With SCAN, we obtain for orthorhombic YRhC2 (Amm2) a N(E) within ~0.2 eV of EF of 0.179 states/eV per atom.
With HSE06, we obtain for rock-salt InSe (Fm-3m) (+2.25% biaxial strain in the (001) plane, other dimensions held) a N(E) within ~0.2 eV of EF of 0.445 states/eV per atom, an average vF of 8.964 10⁵ m/s, an E_strained − E_unstrained of 8.353 meV/atom and a mean in-plane stress σ∥ (positive = tensile) of 2.196 GPa.